| Crystal | Case | Method | Remark | Initial-state Bader charge of C (no core hole) [e] | Bader charge on C in the core-hole state, including the charge of the hole [e] | Bader electrons gained by the adsorbate upon core-hole creation (overestimates the charge transfer) |
|---|---|---|---|---|---|---|
| bare NiSi(010), in the setting Pnma, whose b is the shortest axis | C atom (in C2H5Zn; bonded to 2 H, C and Zn, and to Ni of the surface) of reacted ZnEt2 (split into C2H5Zn (on Ni and Si) and C2H5 (on Si)), coverage 0.44 per nm² | r²SCAN on r²SCAN+rVV10 geometries | the thin slab distorts; the surface is metastable, as it has a lower form; other products may be lower | -0.30 | -1.15 | 0.62 |
| bare RuAl(110) | C atom (bonded to 3 H and C; C-C 1.52 Å) of intact adsorbed GaEt3, coverage 1.00 per nm² | r²SCAN on r²SCAN+rVV10 geometries | partly dissociated, with a bond stretched by over 18%; at best metastable, as a reacted form is lower | -0.02 | -1.08 | 0.55 |